{"compound": "Ni2PdIrGe2", "space_group": "P4mm", "method": "r2SCAN", "formation enthalpy [eV atom⁻¹]": -0.31}